First-principles data

formula; symmetry; theory; remark; relative total energy (P6222 phase taken as zero) [meV per atom]
stishovite (SiO2); P4_2/mnm; rSCAN; doubtful: it includes the strain energy of another functional's geometry; 111.6